Calculated properties

transition-state theory on HSE06-D3(BJ)//r²SCAN+rVV10 predicts that the reaction CF3COOH → C2HO2F3(CH3)* (in which the surface's Si-C bond parts, with what it took from the surface in brackets) on methylated amorphous SiO2 (a model of SiOCH), with 2.8 Si-CH3 and 1.4 OH per nm² (1.45 nm² cell, gas at 10 Pa) (remark: r2SCAN+rVV10 missed its lab check on sticking probabilities; one patch of a glass that a learned potential made; the slab may have a lower form; with estimated vibrations) has a log10 of the net turnover frequency in s⁻¹ at 150 °C, neglecting competing reactions of -27.0, a log10 of the net turnover frequency in s⁻¹ at 250 °C, neglecting competing reactions of -22.0, a log10 of the net turnover frequency in s⁻¹ at 350 °C, neglecting competing reactions of -18.7 and a log10 of the net turnover frequency in s⁻¹ at 450 °C, neglecting competing reactions of -16.2.
transition-state theory on rev-vdW-DF2//r²SCAN+rVV10 gives the reaction CHO2* + H* → HCOOH at a full inhibitor layer of HCOOH (bound by HCOOH + NH2* → CHO2* + NH3; 4.3 per nm²) on amorphous Si3N4 with 4.3 NH2 and 4.3 NH per 100 Å² of surface (cell footprint 1.16 nm²) (remark: r2SCAN+rVV10 missed its lab check on layers' densities and losses; its edge-sharing tetrahedra may be unusually reactive; no saddle was found; one patch of a glass that a learned potential made; the loss may only thin the layer; the slab has a lower form; with estimated vibrations) a log10 of the net turnover frequency in s⁻¹ at 150 °C, neglecting competing reactions of -34.7, a log10 of the net turnover frequency in s⁻¹ at 250 °C, neglecting competing reactions of -24.9, a log10 of the net turnover frequency in s⁻¹ at 350 °C, neglecting competing reactions of -18.2 and a log10 of the net turnover frequency in s⁻¹ at 450 °C, neglecting competing reactions of -13.5.